Task: estimate the rev-vdW-DF2 result for trigonal TiHf3S4Se4 (P-3m1) (+1% biaxial strain in the (0001) plane).
Answer: near-Fermi-level density of states (DOS, window half-width ≈ 0.4 eV) 0.189 states/eV per atom, E_strain 1.823 meV/atom and average in-plane normal stress (+ tensile, − compressive) 1.403 GPa

Q: What does HSEsol give for cubic Co2AlSi (cobalt aluminum silicide) (Fm-3m) (spins alternating (001) planes)?
A: The near-Fermi-level density of states (DOS, window half-width ≈ 0.4 eV) is 0.177 states/eV per atom, the maximum local spin moment is 1.013 Bohr magnetons and the ΔE vs. the FM-initialized calculation is 62.59 meV per Co atom.